[HSE06] Al1 B1 Ga4 N4 Sb2 (Cm, no. 8): DOS near EF (about ±0.4 eV) = 0.100 states/eV per atom
[HSE06] Au1 In1 La1 (Pnma, no. 62): DOS near EF (about ±0.4 eV) = 0.568 states/eV per atom
[HSE06] Co1 Fe3 Nb2 (R-3m, no. 166), point defect Ni_Co, substitution level 1/4: DOS near EF (about ±0.4 eV) = 0.572 states/eV per atom, spin polarisation near the Fermi level = 48.86 %, total magnetic moment per cell = 44.05 μ_B, highest spin moment of any atom = 3.249 μ_B
[PBEsol] PdNiAuIn (Pmmm): DOS near EF (about ±0.4 eV) = 0.442 states/eV per atom